First-principles data

## Ti3CuS6 (space group R-3)
DFT (r2SCAN) results
remark: metallic, and in good metals electrons carry most of the heat
Pugh's ratio B/G: 1.74
speed of sound (longitudinal): 5.71 km/s
shear-wave speed cs: 3.26 km/s
Debye velocity: 3.62 km/s
θD: 414 K
lower limit of lattice thermal conductivity: 1.0 W/(m·K)

## SnLa5Si2 (space group I4/mcm)
DFT (r2SCAN) results
remark: metallic, and in good metals electrons carry most of the heat
Pugh's ratio B/G: 2.06
speed of sound (longitudinal): 3.70 km/s
shear-wave speed cs: 2.01 km/s
Debye velocity: 2.24 km/s
θD: 214 K
lower limit of lattice thermal conductivity: 0.44 W/(m·K)

## Pd4MgSr2Ge3 (space group P-4m2)
DFT (r2SCAN) results
remark: metallic, and in good metals electrons carry most of the heat
Pugh's ratio B/G: 3.26
speed of sound (longitudinal): 4.18 km/s
shear-wave speed cs: 1.95 km/s
Debye velocity: 2.20 km/s
θD: 241 K
lower limit of lattice thermal conductivity: 0.61 W/(m·K)

## La3Cu2Au (space group P-3m1)
DFT (r2SCAN) results
remark: metallic, and in good metals electrons carry most of the heat
Pugh's ratio B/G: 3.02
speed of sound (longitudinal): 3.29 km/s
shear-wave speed cs: 1.58 km/s
Debye velocity: 1.77 km/s
θD: 180 K
lower limit of lattice thermal conductivity: 0.42 W/(m·K)